DFT results

Formula  Space group  Method  Result
Ti3TaIn2  #164  r²SCAN  mean atoms-in-molecules (AIM) basin volume for Ti 12.5 Å^3; mean atoms-in-molecules (AIM) basin volume for Ta 24.1 Å^3; mean atoms-in-molecules (AIM) basin volume for In 24.1 Å^3
PaOsSn  #189  r²SCAN  C_abs/V of a small sphere in water (400–700 nm) 8.2 μm²/μm³; C_abs/V of a small sphere in water (700–1350 nm) 3.3 μm²/μm³